r²SCAN run on ordered Ba0.5Ca0.5Mg0.5Zn0.5 (space group No. 216), neutral interstitial carbon (C_i), 32-atom supercell finished: largest displacement magnitude among host-lattice atoms = 0.267 Å
r²SCAN run on TlFeF6 (space group R-3), neutral F interstitial, 32-atom cell finished: largest displacement magnitude among host-lattice atoms = 1.002 Å
r²SCAN run on Al2B4PAs5 (space group No. 8), neutral arsenic monovacancy (V_As) (site 4 of 5), 36-atom supercell finished: largest displacement magnitude among host-lattice atoms = 0.561 Å
r²SCAN run on PdPt9Hf2 (space group No. 123), neutral interstitial carbon (C_i), 24-atom supercell finished: largest displacement magnitude among host-lattice atoms = 0.093 Å
r²SCAN run on AlAuHf (space group No. 216), neutral hafnium self-interstitial (Hf_i), 48-atom supercell finished: largest displacement magnitude among host-lattice atoms = 0.149 Å
r²SCAN run on ordered In0.5Ga0.25Al0.25P (space group No. 6), neutral phosphorus self-interstitial (P_i), 32-atom supercell finished: largest displacement magnitude among host-lattice atoms = 1.328 Å
r²SCAN run on Ge5Si (space group No. 5), neutral interstitial copper (Cu_i), 48-atom supercell finished: largest displacement magnitude among host-lattice atoms = 0.324 Å
r²SCAN run on NbPt6In (space group P4/mmm), neutral C interstitial, 32-atom cell finished: largest displacement magnitude among host-lattice atoms = 0.104 Å
r²SCAN run on Ni2MgO5 (space group No. 20), neutral magnesium self-interstitial (Mg_i), 32-atom supercell finished: largest displacement magnitude among host-lattice atoms = 1.114 Å
PBEsol run on Ga7PdY2 (space group No. 99), neutral gallium self-interstitial (Ga_i), 30-atom supercell finished: largest displacement magnitude among host-lattice atoms = 1.251 Å
HSE06 run on TeSO4 (space group No. 9), neutral oxygen monovacancy (V_O) (site 1 of 4), 24-atom supercell finished: largest displacement magnitude among host-lattice atoms = 0.582 Å
r²SCAN run on Ta3Ti3C4Si2 (space group No. 164), neutral carbon self-interstitial (C_i), 48-atom supercell finished: largest displacement magnitude among host-lattice atoms = 0.085 Å